Simulation summary

DFT (PBEsol) run on CsAlTe2 (C2/c), (001) surface, 11.9 Å film finished: E_vac − E_CBM = 2.8 eV
r2SCAN+D3(BJ) run on AgCd2GaTe4 (I-42m), Ge substituting for Ga, 1 in 4 finished: ΔE_sub = 1.5 eV
PBEsol+U run on melilite-type K₂CoV₂O₇, Vac_O⁰ (next to 1 Co and 1 V), cell size N_atoms = 24 finished: net spin magnetization integrated over the cell = 6 μB, maximum atom-resolved spin moment = 2.674 μB
r2SCAN+D3(BJ) run on Ta₂WMoS₈ (P3m1), Cl_S (site 6 of 8), 1/32 substitution finished: lattice parameter a = 3.249 Å, unit-cell edge length c = 24.45 Å, avg. dopant–NN distance (3 neighbors) = 2.502 Å, relative variation of the volume per atom = -0.332 %